DFT results

WC predicts that Mn3PdPt2Ni6 [C2/m] (remark: doubtful: it includes the strain energy of another functional's geometry) has a formation energy of -0.17 eV/atom.
HSE06 predicts that LiCdTeI [R3m] (in the LiMgTeI lattice) has a computed band gap of 2.36 eV.
HSE06 gives dolomite CaMgC2O6 [R-3] a lowest optical phonon at the zone centre (negative if imaginary) of 159.1 cm⁻¹.
PET-MAD-S 1.6 (machine-learned potential) predicts that YRuGe3 [I4mm] has a lowest optical phonon at the zone centre (negative if imaginary) of 89.01 cm⁻¹.
PBEsol+DMFT gives Cr2MoVN4 [P3m1] a largest lasting moment of a d shell in the paramagnet of 0.603 μB, a largest instantaneous moment of a d shell of 1.992 μB and a mass enhancement of the quasiparticles of 1.465.
HSE06 predicts that HfZrSi2 [Amm2] has a computed band gap of 0.00 eV.
HSE06 predicts that Ge4S3Te [R3m] has a computed smallest direct gap of 1.224 eV.
PBEsol gives Rb2Cu2HfS4 [C222] (+1.5% [001] uniaxial strain) a computed smallest direct gap of 2.227 eV.
GAM predicts that Rb4HgP2 [R-3m] has an electron effective mass of 0.27 m_e.
LDA gives Mn2GaSi [Cmmm] a density of states within about 0.4 eV of the Fermi level of 0.802 states/eV per atom, a spin polarisation near the Fermi level of -43.48 % and a largest spin moment on one atom of 1.806 μB.
LAK predicts that LiAgIn2SeS3 [P1] (remark: doubtful: it includes the strain energy of another functional's geometry) has an energy of mixing from LiAgIn2S4 and LiAgIn2Se4 in the I-4 structure of 3.559 meV/atom.
PET-OMAD-S (machine-learned potential) predicts that KCdSb [P4/nmm] has a shear modulus (Hill average) of 12.80 GPa, a Young's modulus (Hill average) of 32.34 GPa, an elastic constant C11 of 49.37 GPa, an elastic constant C12 of 10.37 GPa, an elastic constant C13 of 13.34 GPa and an elastic constant C33 of 34.38 GPa.